First-principles data

formula; space group; case; functional; result
In4BSb2As3; R3m; -; r2SCAN; "volumetric mass density 5.512 g/cc; mean distance to the closest neighbouring atom 2.557 Å; lattice parameter along the a axis 4.296 Å; length of lattice vector c 53.07 Å; avg. 1NN shell distance (Sb site) 2.667 Å"
C2As2F12N2Te4; P21/c; at 4 GPa; r²SCAN+D3(BJ); atomic volume 15.8 Å³/atom
trigonal ordered Ta0.5Nb0.5N; #164; -; MACE-MPA-0 (machine-learned potential); formation energy -1.01 eV/atom
orthorhombic Mn3Sn2; #62; -2.25% biaxial strain in (001), no Poisson relaxation; PBEsol; "mean distance to the closest neighbouring atom 2.521 Å; shortest Sn–X distance (X in the first shell) 2.554 Å; longest Sn bond length in the first coordination shell 3.089 Å"